Simulation summary

Mg4VO5 (R-3m), bands: r2scan, kelvin: 600; r2SCAN+DMFT on the frontier bands at 600 K, paramagnetic; band gap in the paramagnetic state (frontier-band DMFT): 5.3 eV; long-lived local moment along one axis from paramagnetic DMFT on the frontier bands: 3 Bohr magnetons
LiTiO2 (I41/amd), bands: r2scan, kelvin: 600; r2SCAN+DMFT on the frontier bands at 600 K, paramagnetic; band gap in the paramagnetic state (frontier-band DMFT): 0.0 eV; long-lived local moment along one axis from paramagnetic DMFT on the frontier bands: 0.2 Bohr magnetons
K3BaNb4O12 (Im-3m), bands: r2scan, kelvin: 600; r2SCAN+DMFT on the frontier bands at 600 K, paramagnetic; band gap in the paramagnetic state (frontier-band DMFT): 0.0 eV; mass renormalization m*/m_DFT from DMFT on the frontier bands: 1.1; γ_DMFT per f.u. in the frontier-band model: 7.1 mJ/(mol K²); long-lived local moment along one axis from paramagnetic DMFT on the frontier bands: 0.1 Bohr magnetons
SrNbSe3 (Pnma), bands: r2scan, kelvin: 600; r2SCAN+DMFT on the frontier bands at 600 K, paramagnetic; band gap in the paramagnetic state (frontier-band DMFT): 0.0 eV; mass renormalization m*/m_DFT from DMFT on the frontier bands: 1.3; γ_DMFT per f.u. in the frontier-band model: 7.4 mJ/(mol K²); long-lived local moment along one axis from paramagnetic DMFT on the frontier bands: 0.3 Bohr magnetons